Ti3V2Mo3C8 [P63/mmc] by DFT (r2SCAN) → net magnetic moment μ 0.00 μB/atom